Q: What does HSE06 give for a neutral oxygen vacancy (6-fold site) in Mg6TiO8 (Fm-3m, #225) (simulation box of 30 atoms)?
A: The calculated widest gap near the Fermi level is 2.458 eV and the calculated gap between filled and empty levels is 1.985 eV.

Q: What does PET-OMAD-S (machine-learned potential) give for hafnium substituting for zirconium in Zr2SnSiTe2 (P-4m2, #115) (1 out of 8)?
A: The substitution energy is 0.43 eV.

Q: What does r2SCAN+SOC give for the (100) surface of BaPd2SnSb (P4/nmm) (4.7 Å film) (remark: doubtful: it includes the strain energy of another functional's geometry)?
A: The surface energy is 0.70 J/m².

Task: estimate the LAK result for the neutral lithium interstitial in SnSi2N4 (Cc, #9) (28-atom supercell, elemental reference states) (remark: doubtful: it includes the strain energy of another functional's geometry).
Answer: formation energy 2.07 eV

Task: estimate the PBEsol result for TaPd5Zn4 (P4/mmm, #123).
Answer: density of states within about 0.2 eV of the Fermi level 0.324 states/eV per atom, shear modulus (Hill average) 71.85 GPa, Young's modulus (Hill average) 189.9 GPa, elastic constant C11 293.9 GPa, elastic constant C12 96.67 GPa and elastic constant C13 151.7 GPa

Task: estimate the PBEsol result for a neutral tin vacancy (site 1 of 2) in ordered Sn0.25Ge0.75 (C2, #5) (simulation box of 36 atoms) (remark: doubtful: it relaxed to a cell whose proportions differ from the given one's by over 8%).
Answer: density of states within about 0.4 eV of the Fermi level 0.255 states/eV per atom

Q: What does r2SCAN give for the (100) surface of HfNiGe2 (Pmn21) (7.8 Å film)?
A: The density of states within about 0.2 eV of the Fermi level is 0.523 states/eV per atom.

Task: estimate the PET-OMat-S (machine-learned potential) result for the (100) facet of MgGa2Al2 (I4/mmm, #139) (10.3 Å thick film).
Answer: surface energy 0.74 J/m²

Q: What does PBEsol give for a neutral aluminum vacancy (site 1 of 4) in TiAg2Al9 (P4/mmm, #123) (48-atom supercell, elemental reference states)?
A: The formation energy is 0.86 eV.

Q: What does SCAN give for B2CV6 (R-3, #148) (remark: doubtful: it includes the strain energy of another functional's geometry)?
A: The formation energy is -0.34 eV per atom.

Q: What does r2SCAN give for a neutral zirconium-on-aluminum antisite (next to 5 Al, 8 Cu and 1 Zr) in ZrCu7Al5 (Cm, #8) (simulation box of 26 atoms)?
A: The density of states within about 0.4 eV of the Fermi level is 0.325 states/eV per atom.

Q: What does r2SCAN give for the (10-10) facet of SrNiO3 (P6_3mc, #186) (4.6 Å thick film)?
A: The ionization potential is 4.17 eV.

Q: What does PET-MAD-S 1.6+D3(BJ) (machine-learned potential) give for Cd2ZnSeTe2 (Cmc2_1, #36)?
A: The shear modulus (Hill average) is 16.63 GPa, the Young's modulus (Hill average) is 44.51 GPa, the Poisson's ratio (Hill average) is 0.338, the longitudinal speed of sound in a polycrystal is 3.436 km/s, the transverse speed of sound in a polycrystal is 1.698 km/s and the elastic Debye temperature is 182.7 K.

Q: What does optB86b-vdW give for gallium substituting for titanium in ordered Zr0.5Ti0.5Se2 (P2/m, #10) (1 out of 4)?
A: The density of states within about 0.4 eV of the Fermi level is 0.269 states/eV per atom.

Task: estimate the r2SCAN result for the (110) facet of Zr2FeIn (P4/mmm, #123) (11.1 Å thick film).
Answer: net magnetic moment 0.16 μB per atom

Q: What does r2SCAN give for a neutral tungsten vacancy in B2 W0.5Mo0.5 (simulation box of 32 atoms)?
A: The mean outward shift of the defect site's first shell of neighbours is -0.014 Å and the largest shift of a host atom is 0.029 Å.

Q: What does HSEsol give for Ti4Ni2P3 (Amm2, #38)?
A: The density of states within about 0.2 eV of the Fermi level is 0.360 states/eV per atom.

Q: What does HSE06 give for the (111) surface of Sc2CrH6 (Fm-3m) (11.2 Å film)?
A: The calculated smallest direct gap is 1.615 eV.

Task: estimate the HSE06 result for a (010) film of MgSc3Zn (thickness ≈ 10 Å, indexed as {001} in the underlying tetragonal cell, Lu substituted for the outermost Sc).
Answer: calculated band gap 0.00 eV

Q: What does HSE06 give for the (11-20) surface of Ti2GeN (R-3m) (4.5 Å film)?
A: The calculated band gap is 0.00 eV.

Q: What does PET-OMat-S (machine-learned potential) give for Ga19Pb2N9P12 (Cm, #8) (mid pair) (remark: doubtful: the cells may differ in a second way, such as a distortion that only some of them made, so their differences needn't come from the stated change)?
A: The interaction energy of the pair (negative for attraction) is 0.008 eV.

Q: What does mBEEF give for the (100) facet of SrPd4In6 (I-42m, #121) (10.5 Å thick film)?
A: The density of states within about 0.2 eV of the Fermi level is 0.556 states/eV per atom.

Q: What does r2SCAN give for Cd substituting for Ga in GaAl3Sb4 (P3m1) (1 in 4)?
A: The substitution energy is 0.70 eV.

Task: estimate the optB88-vdW result for BaIn4Ge2 (P4_2/mnm, #136) (remark: doubtful: it includes the strain energy of another functional's geometry).
Answer: formation energy -0.23 eV per atom